Calculated properties

Within ωB97M-V/SMD//B3LYP-D4 with 12 explicit outer waters, the aqueous half-reaction [Co(CH2N5)(H2O)5]²⁺ + e⁻ ⇌ [Co(CH2N5)(H2O)5]⁺ (ligand, in any protonation state: 5-aminotetrazolate) (remark: the method's mean absolute error on like measurements is 0.19 V; a ligand is largely a radical, so the oxidation state is only formal) is found to have a standard reduction potential E° versus the standard hydrogen electrode of 1.58 V.